Compound & Symmetry & Case & Theory & ε$_{⊥}$ (normal to the (001) plane) [%] \\
\hline
Ge2 Ni11 Se4 & P4mm, tetragonal & +2.4% (001) biaxial strain & rev-vdW-DF2 & -2.506 \\
ordered PbHf$_{0.5}$Ti$_{0.5}$O$_{3}$ & P4mm, tetragonal & -1% (001) biaxial strain & PBEsol & 1.483 \\